Simulation summary

## Ba2CdTe3 (Pnma)
r2SCANh results
calculated least direct gap: 2.34 eV
calculated band gap with spin-orbit coupling: 2.09 eV
density: 5.58 g/cm³
energy above competing phases: 11 meV/atom

## gamma-magnesium dihydride
HSE06 results
calculated least direct gap: 4.88 eV

## α-La2W2O9
HSE06 results
calculated least direct gap: 4.51 eV
calculated band gap with spin-orbit coupling: 4.49 eV

## Ga2SnTe (#122)
HSE06 results
calculated least direct gap: 0.58 eV
calculated band gap with spin-orbit coupling: 0.38 eV

## AgMg2InSe4 (#31)
HSE06 results
calculated least direct gap: 2.23 eV

## erbium pyrosilicate (#14)
HSE06 results
remark: 4f levels left out
calculated least direct gap: 6.79 eV
calculated band gap with spin-orbit coupling: 6.72 eV

## zinc rhodate (#227)
r2SCAN results
calculated least direct gap: 1.38 eV
lab value: band gap = 2.2 eV (spinel, approximate)

## BeZnGe2As4 (#121)
r2SCAN+rVV10 results
calculated least direct gap: 0.37 eV

## CsBi2Br7 (#2)
HSE06 results
calculated least direct gap: 3.73 eV
calculated band gap with spin-orbit coupling: 2.82 eV

## Ba3Si6O12N2 (#147)
HSE06 results
calculated least direct gap: 6.58 eV
calculated band gap with spin-orbit coupling: 6.34 eV
density: 4.15 g/cm³
energy above competing phases: -6 meV/atom
lab value: optical gap = 5.25 eV (powder, Tauc plot with exponent 1/2, diffuse reflectance)

## Ga2Se5 (#12)
HSE06 results
calculated least direct gap: 2.13 eV
calculated band gap with spin-orbit coupling: 1.74 eV

## Sr2GaSbO6 (C2/m)
HSE06 results
calculated least direct gap: 3.31 eV